ScFeGe [P4/nmm], Cr substituting for Fe, 1 in 8
functional: HSE06
remark: doubtful: it includes the strain energy of another functional's geometry
ΔE_sub: 0.3 eV

TiNbCN [I4_1md], Mo(Nb), 1 out of 8
functional: r2SCAN+SOC
remark: doubtful: it includes the strain energy of another functional's geometry
ΔE_sub: 1.7 eV

Ti5Ga2Sn [Fmmm], Al(Sn), 1 out of 4
functional: OFR2
remark: doubtful: it includes the strain energy of another functional's geometry
ΔE_sub: 0.5 eV

HfZrCTe [P-3m1], W(Hf), 1 out of 8
functional: HSE06
ΔE_sub: 3.0 eV

Zn2BiVO6 [P-1], As substituting for O (site 1 of 6), 1 in 24
functional: r2SCAN+D3(BJ)-ATM
ΔE_sub: 6.2 eV

HfNi2ZnAl4 [I4/mmm], W(Hf), 1 out of 4
functional: optB88-vdW
remark: doubtful: it includes the strain energy of another functional's geometry
ΔE_sub: 1.4 eV

TiCoNi2Al4 [P4/mmm], Mg substituting for Ti, 1 in 4
functional: PET-MAD-S 1.6 (machine-learned potential)
ΔE_sub: 1.0 eV

Ti5Pt3Ni2Ge5 [C2], In(Ge) (site 1 of 3), 1 out of 10
functional: SOGGA
remark: doubtful: it includes the strain energy of another functional's geometry
ΔE_sub: 1.6 eV

SnSiGe2 [P-4m2], B substituting for Si (site 2 of 2), 1 in 6
functional: r2SCAN+SOC
remark: doubtful: it includes the strain energy of another functional's geometry
ΔE_sub: 1.2 eV

Chevrel-phase SrMo6Se8, Te(Se) (3-fold site), 1 out of 16
functional: LDA
remark: doubtful: it includes the strain energy of another functional's geometry
ΔE_sub: 1.1 eV

Pb5SnTe6 [P2/m], Se(Te) (site 2 of 4), 1 out of 12
functional: PBEsol
ΔE_sub: -0.2 eV

Ti3NbRu3Co [Amm2], Al substituting for Co, 1 in 4
functional: N12
remark: doubtful: it includes the strain energy of another functional's geometry
ΔE_sub: 0.1 eV

MgV2O4 [I4_1/amd], Ta(Mg), 1 out of 4
functional: HSE06
remark: not the ground state; doubtful: it includes the strain energy of another functional's geometry
ΔE_sub: 2.9 eV

hexagonal InGaO3, Cr(In), 1 out of 6
functional: r2SCAN
ΔE_sub: -1.1 eV

ZnAlNO [Pmc21], As substituting for O, 1 in 8
functional: MACE-MPA-0 (machine-learned potential)
ΔE_sub: 6.5 eV

Sc3Zn9Al2 [C2/m], Zr(Sc) (12-fold site), 1 out of 6
functional: HSE06
ΔE_sub: 0.3 eV

SrTcO3 [C2/m], Bi(Tc), 1 out of 6
functional: HSE06
remark: doubtful: two programs disagree under PBEsol
ΔE_sub: 3.1 eV

MgScRhZn [F-43m], Pd(Rh), 1 out of 8
functional: OFR2
remark: doubtful: it includes the strain energy of another functional's geometry
ΔE_sub: -0.3 eV

CaRhGe3 [I4mm], Cd(Ca), 1 out of 5
functional: LDA
remark: doubtful: it includes the strain energy of another functional's geometry
ΔE_sub: 3.1 eV

Cd5Zn2Se7 [Cm], S(Se) (site 1 of 7), 1 out of 21
functional: LDA
remark: doubtful: it includes the strain energy of another functional's geometry
ΔE_sub: -0.3 eV

monoclinic hafnium triselenide (HfSe$_{3}$) [#11], rhenium dopant on a selenium site (site 1 of 3), substitution level 1/24
functional: r2SCAN+D3(BJ)-ATM
remark: doubtful: it includes the strain energy of another functional's geometry
ΔE_sub: 2.6 eV

W3ReSe8 [Imm2], P(Se) (site 4 of 4), 1 out of 16
functional: r2SCAN+rVV10
ΔE_sub: 0.0 eV

CaGe2O5 [Pbam], Cd(Ca), 1 out of 4
functional: r2SCAN
ΔE_sub: 4.6 eV

Zr10IrSb5 [C2], Sc(Zr) (site 4 of 6), 1 out of 20
functional: PET-MAD-S 1.6 (machine-learned potential)
ΔE_sub: -0.2 eV

SO3 [P2_1/c], Nb(S), 1 out of 8
functional: r2SCAN+D3(BJ)
ΔE_sub: -3.2 eV

6H-BaFeO3 [P6_3/mmc], Cd(Fe) (site 2 of 2), 1 out of 6
functional: BEEF-vdW
remark: doubtful: it includes the strain energy of another functional's geometry
ΔE_sub: 2.6 eV

NbRu3Si2 [P4/mmm], Ta(Nb), 1 out of 4
functional: PET-OMAD-S (machine-learned potential)
ΔE_sub: -0.2 eV

Hf3Ni4As4 [P1], Si(As) (site 1 of 4), 1 out of 12
functional: PBEsol
ΔE_sub: 0.3 eV

Sc5Ga3 [C2/m], Ge(Ga) (site 2 of 2), 1 out of 12
functional: PET-OMat-S (machine-learned potential)
ΔE_sub: -0.9 eV

gamma-Nb4N3, Pb(Nb) (5-fold site), 1 out of 20
functional: PBEsol
ΔE_sub: 5.7 eV

alpha-Sn [Fd-3m], Pd substituting for Sn, 1 in 32
functional: HSE06
remark: doubtful: it includes the strain energy of another functional's geometry
ΔE_sub: 0.9 eV

Fe3Pt2Ni3 [P4mm], Ga substituting for Fe (next to 6 Fe, 2 Ni and 4 Pt), 1 in 12
functional: r2SCAN
ΔE_sub: -0.4 eV